Simulation summary

crystal & symmetry & theory & calculated band-gap energy [eV] & observed \\
\hline
tin sesquisulfide & P2$_{1}$/m & DFT (LDA) & 0.27 & Sn2S3 (Pnma): band gap 1.1 eV \\